Computed values

With rVV10, we obtain for an ultrathin sheet of TiMoSe4 (space group Cm) (3L) a cleavage energy of 0.51 J m-2.
Calculations on an ultrathin sheet of GeBiTe3 (space group P2_1/m) (layer number N = 1) with r²SCAN+rVV10 yield a cleavage energy of 0.38 J m-2.